[r²SCAN+rVV10] Ru(0001) with 8.9 F per nm² on its terrace, etch step *RuF4 + *F → RuF5(g) (the Ru is an adatom, and takes F from the terrace), 1.01 nm² cell: Ru-F distance at the transition state (a bond that the reaction forms) = 2.59 Å, Ru-F distance at the transition state (a bond that the reaction breaks, shortest of 3) = 2.22 Å, Ru-F distance at the transition state (a bond that the reaction breaks, longest of 3) = 3.44 Å, lower bound on the transition state's imaginary frequency = 135 cm-1